We ran DD-PBE0 on HSE06 geometries on the Si-vacancy pair (Si_Zr–V_O) in monoclinic zirconium(IV) oxide (charge -1, spin 1/2, on the O site with 3 Zr at a mean 2.09 Å, about C1 symmetry, nucleus: O with 3 Zr at 2.06 to 2.15 Å, 2.95 Å from the atom with the most spin) and found that its isotropic hyperfine interaction with the oxygen-17 nucleus is -12.2 MHz, its ¹⁷O anisotropic HFCC A_aniso (A∥ = A_iso + 2A_aniso) is -1.13 MHz, its ¹⁷O NQCC is -0.89 MHz and its site spin magnetisation (Voronoi-cell integration) is 0.020 electrons. We ran r²SCAN on HSE06 geometries on the Sr-Sr pair (Sr_Hf–Sr_Hf) in polar orthorhombic hafnium(IV) oxide in Pca21 (charge 0, spin 1, about C1 symmetry, nucleus: O with 3 Hf at 2.12 to 2.22 Å and 1 O at 2.23 Å, 5.15 Å from the atom with the most spin) (remark: the electron may be partly the host's own; in a test radical the isotropic part was over 25% off the all-electron value) and found that its isotropic hyperfine interaction with the oxygen-17 nucleus is -39.1 MHz and its ¹⁷O anisotropic HFCC A_aniso (A∥ = A_iso + 2A_aniso) is -35.4 MHz. We ran HSE on Al on Zr's site next to Ti on Hf's site in HfZrO4 in Pc (polar orthorhombic phase, Hf and Zr in alternate (001) planes, charge 0, spin 1/2, about C1 symmetry, nucleus: O with 1 Al at 1.98 Å, 1 Zr at 2.03 Å and 1 Hf at 2.14 Å, 2.47 Å from the atom with the most spin) (remark: a lower, rearranged state exists) and found that its isotropic hyperfine interaction with the oxygen-17 nucleus is -17.0 MHz, its ¹⁷O anisotropic HFCC A_aniso (A∥ = A_iso + 2A_aniso) is -15.2 MHz, its ¹⁷O NQCC is -1.32 MHz, its electric field gradient asymmetry parameter is 0.61, its site spin magnetisation (Voronoi-cell integration) is 0.087 electrons and its s-orbital spin population in the atom's PAW sphere is 0.003 electrons. When the Mg-Cu pair (Mg_Al–Cu_i) in α-aluminum(III) oxide in R-3c (charge +1, spin 1/2, about C1 symmetry, nucleus: O with 4 Al at 1.93 to 2.07 Å and 1 Cu at 1.95 Å, 1.95 Å from the atom with the most spin) is calculated with r²SCAN on HSE06 geometries (remark: in a test radical the isotropic part was over 25% off the all-electron value), the isotropic hyperfine interaction with the oxygen-17 nucleus is -37.5 MHz and the ¹⁷O anisotropic HFCC A_aniso (A∥ = A_iso + 2A_aniso) is -17.0 MHz. We ran HSE on the Li-N pair (Li_Ga–N_O) in beta-gallium sesquioxide in C2/m (charge +2, spin 1/2, on the Ga site with 4 O at a mean 1.84 Å and the O site with 3 Ga at a mean 1.87 Å, about C1 symmetry, nucleus: O with 4 Ga at 1.88 to 2.10 Å, 3.63 Å from the atom with the most spin) and found that its isotropic hyperfine interaction with the oxygen-17 nucleus is -6.75 MHz, its ¹⁷O anisotropic HFCC A_aniso (A∥ = A_iso + 2A_aniso) is -1.22 MHz, its ¹⁷O NQCC is -2.48 MHz, its electric field gradient asymmetry parameter is 0.25, its site spin magnetisation (Voronoi-cell integration) is 0.007 electrons and its s-orbital spin population in the atom's PAW sphere is 0.001 electrons.